DFT results

The reaction MoO2Cl2 → MoOCl2* + O* at a full inhibitor layer of 3-hexyne (bound by hexyne → C6H9* + ½ H2; 3.2 per nm²), less one molecule per cell, on bare Ru(0001) (1.57 nm² cell, gas at 10 Pa) was studied in transition-state theory on rev-vdW-DF2//r²SCAN+rVV10 (remark: not checked against measurements; from a constrained structure, not a true saddle; the product can fall back, so it assumes a further step that takes 1 s; with estimated vibrations), where its log10 of the net rate per site in s⁻¹, ignoring competing reactions (250 °C) equals -4.6, its log10 of the net rate per site in s⁻¹, ignoring competing reactions (400 °C) equals -6.6 and its log10 of the net rate per site in s⁻¹, ignoring competing reactions (550 °C) equals -7.8. The reaction O-[C4H12NSi]* + HfCl4 → O-HfCl3* + [C4H12NSi]Cl* at a full inhibitor layer of bis(dimethylamino)dimethylsilane (bound by SiMe2(NMe2)2 + H* → SiC4H12N* + C2H7N; 2.0 per nm²), less one molecule per cell, on amorphous TiO$_{2}$ with 4.1 OH/nm² (10 Pa gas pressure, 1.46 nm² cell) was studied in transition-state theory on rev-vdW-DF2//r²SCAN+rVV10 (remark: not checked against measurements; a higher saddle may lie on the way; one patch of a glass that a learned potential made; the product can fall back, so it assumes a further step that takes 1 s; with estimated vibrations), where its log10 of the net rate per site in s⁻¹, ignoring competing reactions (150 °C) equals -11.3, its log10 of the net rate per site in s⁻¹, ignoring competing reactions (250 °C) equals -9.2 and its log10 of the net rate per site in s⁻¹, ignoring competing reactions (350 °C) equals -9.1. The reaction [C4H9S]* + AlMe3 → Me* + [C4H9S]AlMe2 (AlMe3 = trimethylaluminium) at a full inhibitor layer of butanethiol (bound by BuSH → C4H9S* + ½ H2; 6.1 per nm²) on pristine Cu(111) (10 Pa gas pressure, 1.48 nm² cell) was studied in transition-state theory on rev-vdW-DF2//r²SCAN+rVV10 (remark: not checked against measurements; a higher saddle may lie on the way; from a constrained structure, not a true saddle; with estimated vibrations), where its log10 of the net rate per site in s⁻¹, ignoring competing reactions (150 °C) equals -30.9, its log10 of the net rate per site in s⁻¹, ignoring competing reactions (250 °C) equals -25.1 and its log10 of the net rate per site in s⁻¹, ignoring competing reactions (350 °C) equals -21.1. Within transition-state theory on optB88-vdW//r²SCAN+rVV10, the reaction O-H* + MoCl5 → O-MoCl4* + HCl on amorphous SiO$_{2}$ with 4.1 OH/nm² (10 Pa gas pressure, 1.45 nm² cell) (remark: r2SCAN+rVV10 missed its lab check on sticking probabilities; a lower path may exist; one patch of a glass that a learned potential made; the slab has a lower form) is found to have a log10 of the net rate per site in s⁻¹, ignoring competing reactions (150 °C) of 4.2, a log10 of the net rate per site in s⁻¹, ignoring competing reactions (250 °C) of 4.1, a log10 of the net rate per site in s⁻¹, ignoring competing reactions (350 °C) of 3.9 and a log10 of the net rate per site in s⁻¹, ignoring competing reactions (450 °C) of 3.5. The reaction C4H7O2* + H* → nPrCOOH at a full inhibitor layer of butanoic acid (bound by nPrCOOH + OH* → C4H7O2* + H2O; 5.0 per nm²) on amorphous HfO2 with 6.7 OH per nm² (1.19 nm² cell) was studied in transition-state theory on ωB97M-V//r²SCAN+rVV10 (remark: r2SCAN+rVV10 missed its lab check on layers' densities and losses; one patch of a glass that a learned potential made; the loss may only thin the layer), where its log10 of the net rate per site in s⁻¹, ignoring competing reactions (150 °C) equals -13.1, its log10 of the net rate per site in s⁻¹, ignoring competing reactions (250 °C) equals -6.9, its log10 of the net rate per site in s⁻¹, ignoring competing reactions (350 °C) equals -2.7 and its log10 of the net rate per site in s⁻¹, ignoring competing reactions (450 °C) equals 0.3. Within transition-state theory on r²SCAN+rVV10, the reaction Ru(dmbd)(CO)2* + H2 → Ru(dmbd)(CO)(H2)* + CO on β-Si3N4(0001) with 6.0 OH and 6.0 NH per nm², carrying the product of Ru(dmbd)(CO)3 → Ru(dmbd)(CO)2* + CO (10 Pa gas pressure, 1.50 nm² cell) (remark: not checked against measurements; the adsorbed and transition states count from slightly different forms of the surface; the reference surface relaxed to a lower form; the slab has a lower form) is found to have a log10 of the net rate per site in s⁻¹, ignoring competing reactions (150 °C) of -16.3, a log10 of the net rate per site in s⁻¹, ignoring competing reactions (250 °C) of -12.6, a log10 of the net rate per site in s⁻¹, ignoring competing reactions (350 °C) of -10.0 and a log10 of the net rate per site in s⁻¹, ignoring competing reactions (450 °C) of -8.2. Within transition-state theory on optB88-vdW//r²SCAN+rVV10, the reaction O-H* + HfCp2Cl2 → O-Hf(C5H5)Cl2* + CpH (HfCp2Cl2 = dichlorobis(cyclopentadienyl)hafnium) on native copper oxide modeled as Cu$_{2}$O(100) with 5.6 bridging OH nm⁻² (10 Pa gas pressure, 1.43 nm² cell) (remark: r2SCAN+rVV10 missed its lab check on sticking probabilities; with estimated vibrations) is found to have a log10 of the net rate per site in s⁻¹, ignoring competing reactions (150 °C) of -2.8, a log10 of the net rate per site in s⁻¹, ignoring competing reactions (250 °C) of -2.6, a log10 of the net rate per site in s⁻¹, ignoring competing reactions (350 °C) of -2.5 and a log10 of the net rate per site in s⁻¹, ignoring competing reactions (450 °C) of -2.4. The reaction O-[C3H9Si]* + MoCl5 → O-MoCl4* + [C3H9Si]Cl at a full inhibitor layer of (dimethylamino)trimethylsilane (bound by SiMe3(NMe2) + H* → SiC3H9* + C2H7N; 3.0 per nm²) on hydroxylated monoclinic ZrO$_{2}$ ($\bar{1}$11) surface with a bridging OH density of 4.5 nm⁻² (10 Pa gas pressure, 1.33 nm² cell) was studied in transition-state theory on r²SCAN+rVV10 (remark: not checked against measurements; a higher saddle may lie on the way; a surface atom is drawn up, over an unknown barrier; an unconfirmed saddle; other bonds change too; with estimated vibrations), where its log10 of the net rate per site in s⁻¹, ignoring competing reactions (250 °C) equals -3.6, its log10 of the net rate per site in s⁻¹, ignoring competing reactions (400 °C) equals -2.9 and its log10 of the net rate per site in s⁻¹, ignoring competing reactions (550 °C) equals -2.5. The reaction RuCp2 → C10H9Ru* + H* (by C-H scission, on the surface's metal atoms; RuCp2 = bis(cyclopentadienyl)ruthenium) at a full inhibitor layer of 3-hexyne (bound by hexyne → C6H9* + ½ H2; 2.8 per nm²) on TiN(100) (clean surface) (10 Pa gas pressure, 1.78 nm² cell) was studied in transition-state theory on optB88-vdW//r²SCAN+rVV10 (remark: not checked against measurements; a higher saddle may lie on the way; an unconfirmed saddle; assumes that the H is carried off; its electronic state is in doubt; with estimated vibrations), where its log10 of the net rate per site in s⁻¹, ignoring competing reactions (150 °C) equals -24.8, its log10 of the net rate per site in s⁻¹, ignoring competing reactions (250 °C) equals -20.0 and its log10 of the net rate per site in s⁻¹, ignoring competing reactions (350 °C) equals -16.7. The reaction Ru(tmm)(CO)3 → Ru(tmm)(CO)3* (between the inhibitors; Ru(tmm)(CO)3 = tricarbonyl(trimethylenemethane)ruthenium) at a full inhibitor layer of (dimethylamino)trimethylsilane (bound by SiMe3(NMe2) → SiC5H14N* + ½ H2; 2.0 per nm²) on pristine W(110) (10 Pa gas pressure, 1.48 nm² cell) was studied in transition-state theory on rev-vdW-DF2//r²SCAN+rVV10 (remark: not checked against measurements; from a constrained structure, not a true saddle; the top may be a constrained point on the way into the layer; with estimated vibrations), where its log10 of the net rate per site in s⁻¹, ignoring competing reactions (150 °C) equals -18.8, its log10 of the net rate per site in s⁻¹, ignoring competing reactions (250 °C) equals -15.5 and its log10 of the net rate per site in s⁻¹, ignoring competing reactions (350 °C) equals -13.3. Within transition-state theory on r²SCAN+rVV10, the reaction [C4H9S]* + MoCl5 → Cl* + [C4H9S]MoCl4 at a full inhibitor layer of butanethiol (bound by BuSH + OH* → C4H9S* + H2O; 5.7 per nm²) on (0001) surface of wurtzite CoO bearing 5.7 bridging OH groups per square nanometre, representing cobalt native oxide (10 Pa gas pressure, 1.40 nm² cell) (remark: not checked against measurements; a higher saddle may lie on the way; from a constrained structure, not a true saddle; in the adsorbed product the ligand only bridges to the surface; its electronic state is in doubt; other bonds change too; the separated products may be too high; with estimated vibrations) is found to have a log10 of the net rate per site in s⁻¹, ignoring competing reactions (250 °C) of -11.2, a log10 of the net rate per site in s⁻¹, ignoring competing reactions (400 °C) of -8.8 and a log10 of the net rate per site in s⁻¹, ignoring competing reactions (550 °C) of -7.2. Within transition-state theory on rev-vdW-DF2//r²SCAN+rVV10, the reaction O-H* + MoCl5 → O-MoCl4* + HCl at a full inhibitor layer of trichloro(propyl)silane (bound by Si(nPr)Cl3 + H* → SiC3H7Cl2* + HCl; 2.7 per nm²), less one molecule per cell, on amorphous Al$_{2}$O$_{3}$ with 7.2 OH/nm² (10 Pa gas pressure, 1.11 nm² cell) (remark: not checked against measurements; one patch of a glass that a learned potential made; the slab has a lower form; with estimated vibrations) is found to have a log10 of the net rate per site in s⁻¹, ignoring competing reactions (250 °C) of -0.1, a log10 of the net rate per site in s⁻¹, ignoring competing reactions (400 °C) of -0.4 and a log10 of the net rate per site in s⁻¹, ignoring competing reactions (550 °C) of -0.5. Within transition-state theory on rev-vdW-DF2//r²SCAN+rVV10, the reaction O-H* + MoO2Cl2 → O-MoO2Cl* + HCl on Si(100)(2×1) saturated with one OH/H pair per dimer (all OH on one side of the row) (10 Pa gas pressure, 1.18 nm² cell) (remark: this method missed its lab check on sticking probabilities) is found to have a log10 of the net rate per site in s⁻¹, ignoring competing reactions (150 °C) of 0.9, a log10 of the net rate per site in s⁻¹, ignoring competing reactions (250 °C) of 0.5, a log10 of the net rate per site in s⁻¹, ignoring competing reactions (350 °C) of 0.3 and a log10 of the net rate per site in s⁻¹, ignoring competing reactions (450 °C) of 0.1. The reaction MoCl5 → MoCl4* + Cl* at a full inhibitor layer of thiophene (bound by thiophene → C4H4S*; 2.6 per nm²), less one molecule per cell, on pristine Mo(110) (10 Pa gas pressure, 1.54 nm² cell) was studied in transition-state theory on rev-vdW-DF2//r²SCAN+rVV10 (remark: not checked against measurements; an upper limit; with estimated vibrations), where its log10 of the net rate per site in s⁻¹, ignoring competing reactions (250 °C) equals 4.1, its log10 of the net rate per site in s⁻¹, ignoring competing reactions (400 °C) equals 4.1 and its log10 of the net rate per site in s⁻¹, ignoring competing reactions (550 °C) equals 4.0. Within transition-state theory on optB88-vdW//r²SCAN+rVV10, the reaction Si(nPr)(OMe)3 → Si(nPr)(OMe)2* + OMe* (Si(nPr)(OMe)3 = trimethoxy(propyl)silane) on amorphous Ta$_{2}$O$_{5}$ with 4.7 OH/nm² (10 Pa gas pressure, 1.27 nm² cell) (remark: r2SCAN+rVV10 missed its lab check on sticking probabilities; one patch of a glass that a learned potential made; the product can fall back, so it assumes a further step that takes 1 s; the slab has a lower form) is found to have a log10 of the net rate per site in s⁻¹, ignoring competing reactions (150 °C) of 0.0, a log10 of the net rate per site in s⁻¹, ignoring competing reactions (250 °C) of -1.8, a log10 of the net rate per site in s⁻¹, ignoring competing reactions (350 °C) of -4.2 and a log10 of the net rate per site in s⁻¹, ignoring competing reactions (450 °C) of -5.9. Within transition-state theory on optB88-vdW//r²SCAN+rVV10, the reaction [C4H9S]* + Hf(NMe2)4 → NMe2* + [C4H9S]Hf(NMe2)3 (Hf(NMe2)4 = tetrakis(dimethylamido)hafnium) at a full inhibitor layer of butanethiol (bound by BuSH → C4H9S* + ½ H2; 6.1 per nm²) on pristine Co(0001) (10 Pa gas pressure, 1.47 nm² cell) (remark: not checked against measurements; a surface atom is drawn up, over an unknown barrier; an inhibitor lifts off the surface, over an unknown barrier; from a constrained structure, not a true saddle; the final products' energy is unknown; with estimated vibrations) is found to have a log10 of the net rate per site in s⁻¹, ignoring competing reactions (150 °C) of -50.9, a log10 of the net rate per site in s⁻¹, ignoring competing reactions (250 °C) of -42.2 and a log10 of the net rate per site in s⁻¹, ignoring competing reactions (350 °C) of -36.3. The reaction Mo(NMe2)4 → C8H23MoN4* + H* (by C-H scission; Mo(NMe2)4 = tetrakis(dimethylamido)molybdenum) on pristine C54-TiSi$_{2}$(001) (10 Pa gas pressure, 1.57 nm² cell) was studied in transition-state theory on rev-vdW-DF2//r²SCAN+rVV10 (remark: this method missed its lab check on sticking probabilities; assumes that the H is carried off; other bonds change too; the slab has a lower form), where its log10 of the net rate per site in s⁻¹, ignoring competing reactions (150 °C) equals 4.2, its log10 of the net rate per site in s⁻¹, ignoring competing reactions (250 °C) equals 4.1, its log10 of the net rate per site in s⁻¹, ignoring competing reactions (350 °C) equals 4.1 and its log10 of the net rate per site in s⁻¹, ignoring competing reactions (450 °C) equals 4.1.